* Fe2Pt3Ni (P4/mmm), (110) surface, 3.8 Å film: HSEsol work function 5.15 eV
* Ti<sub>2</sub>Ni<sub>2</sub>Zn<sub>3</sub> (R-3m), Mn<sub>Ni</sub>, 1 of 8 replaced: r²SCAN+rVV10 density of states within about 0.4 eV of the Fermi level 0.505 states/eV per atom
* MgRuRhSi(110) surface (F-43m), 8.4 Å thick layer: HSE06 work function 4.22 eV
* KAuCl4 (P21/c), (001) surface, 12.0 Å film: HSE03 (remark: doubtful: it includes the strain energy of another functional's geometry) surface energy 0.09 J/m²